We ran PET-OMat-S+D3(BJ) (machine-learned potential) on K2NiCl4 (space group P4/mmm) and found that its lowest optical phonon at the zone centre (negative if imaginary) is 98.98 cm⁻¹.
When SnSi4Ge5 (space group I-4m2) is calculated with LDA, the lowest optical phonon at the zone centre (negative if imaginary) is 57.31 cm⁻¹.
When lanthanum scandium oxide (La3ScO6) (space group P3m1) is calculated with SevenNet-0 (machine-learned potential), the lowest optical phonon at the zone centre (negative if imaginary) is -36.03 cm⁻¹.
We ran PET-OMat-S (machine-learned potential) on lithium bismuth sulfide (LiBiS2) (space group Amm2) and found that its lowest optical phonon at the zone centre (negative if imaginary) is -102.5 cm⁻¹.
We ran GGA-PBE on MgGeO3 (space group R32) (at 4 GPa) and found that its lowest optical phonon at the zone centre (negative if imaginary) is 210.5 cm⁻¹, its mean electronic relative permittivity is 3.805, its long-wavelength refractive index (mean over directions) is 1.951 and its birefringence (extraordinary less ordinary index) is 0.040. As measured, MgGeO3 (phase not stated) at ambient pressure has a refractive index of 1.741 (at 589 nm, least principal value).
When ZnHgSTe (space group Pmm2) (+1.5% shear strain between [100] and [001]) is calculated with GGA-PBEsol, the lowest optical phonon at the zone centre (negative if imaginary) is 32.23 cm⁻¹.
When intermetallic FePtPd6 (space group P4/mmm) is calculated with EAM (force field), the lowest optical phonon at the zone centre (negative if imaginary) is 96.33 cm⁻¹.
When TaNbN2 (space group P-6) is calculated with GGA-PBE, the lowest optical phonon at the zone centre (negative if imaginary) is 150.7 cm⁻¹.
When intermetallic YMnAl (space group P4/nmm) is calculated with GGA-PBEsol, the lowest optical phonon at the zone centre (negative if imaginary) is 105.4 cm⁻¹.
When scandium indium gallium sulfide (Sc2InGaS6) (space group P-3m1) is calculated with GGA-PBE, the lowest optical phonon at the zone centre (negative if imaginary) is 26.44 cm⁻¹.
When hcp Y (space group P63/mmc) (+1.2% biaxial strain in the (0001) plane) is calculated with GGA-PBE, the lowest optical phonon at the zone centre (negative if imaginary) is 90.65 cm⁻¹.
We ran GGA-PBEsol on CuAu-ordered GaSb0.5As0.5 (space group P-4m2) ((100)-plane biaxial strain: +0.8%) and found that its lowest optical phonon at the zone centre (negative if imaginary) is 60.02 cm⁻¹.
We ran GFN1-xTB (tight binding) on ordered Ge0.25Si0.75 (space group P3m1) ((0001)-plane biaxial strain: -3%) and found that its lowest optical phonon at the zone centre (negative if imaginary) is 73.14 cm⁻¹.
We ran PET-OMat-S+D3(BJ) (machine-learned potential) on rutile GeO2 (space group P42/mnm) (+1% uniaxial strain along [001]) and found that its lowest optical phonon at the zone centre (negative if imaginary) is 130.5 cm⁻¹.
We ran MACE-MPA-0 (machine-learned potential) on titanium niobium germanide (TiNbGe2) (space group Cmmm) and found that its lowest optical phonon at the zone centre (negative if imaginary) is -50.21 cm⁻¹.
When cadmium(II) telluride (+3.6% strain along the [001] axis, no transverse cell relaxation) is calculated with rSCAN, the lowest optical phonon at the zone centre (negative if imaginary) is 127.3 cm⁻¹.